First-principles data

According to r²SCAN, NbRuRhSn [I$\bar{4}$m2, #119] has a heat of formation of -0.41 eV per atom.

At the r²SCAN level, Y$_5$Al$_2$Bi [I4/mcm, #140] shows a heat of formation of -0.55 eV per atom.

At the r²SCAN level, Ir2MoSi [P4/mmm] shows a heat of formation of -0.46 eV per atom.

At the r2SCAN+rVV10 level, CaLa$_2$ScBi$_4$ [P2/m, #10] shows a heat of formation of -1.03 eV per atom.

According to r²SCAN, Y$_{12}$Ni$_6$Pd [Im$\bar{3}$, #204] has a heat of formation of -0.30 eV per atom.

At the r²SCAN level, RbLiTeO$_3$·2H$_2$O [P1, #1] shows a heat of formation of -1.37 eV per atom.

At the r²SCAN level, LiPa$_8$S$_{17}$ [C2/m, #12] shows a heat of formation of -1.90 eV per atom.

According to r²SCAN, TmS [Fm$\bar{3}$m, #225] has a heat of formation of -2.21 eV per atom.

At the r²SCAN level, Ta2Ru3Al [P4/mmm] shows a heat of formation of -0.61 eV per atom.

At the r²SCAN level, HfNiCu$_4$ [F$\bar{4}$3m, #216] shows a heat of formation of -0.16 eV per atom.

At the r2SCAN+U level, Mn2Si4O11 [P-1] shows a heat of formation of -2.72 eV per atom.

At the r²SCAN level, CdPtF$_6$ [P$\bar{3}$1c, #163] shows a heat of formation of -1.92 eV per atom.